Calculated properties

MgMoO₄ (magnesium molybdate) (#141) | MS1 (remark: doubtful: it includes the strain energy of another functional's geometry) | energy relative to the Cmcm phase 80.20 meV/atom
NbSi (#225) | RPA@r2SCAN | energy relative to the Cmcm phase 378.6 meV/atom
ZrSi (Fm-3m) | HSEsol (remark: doubtful: it includes the strain energy of another functional's geometry) | energy relative to the Cmcm phase 281.5 meV/atom
ZrSi2 (I4/mmm) | MACE-MPA-0 (machine-learned potential) | energy relative to the Cmcm phase 244.8 meV/atom
wolframite-type indium orthovanadate (#13) | PBEsol | energy relative to the Cmcm phase 46.25 meV/atom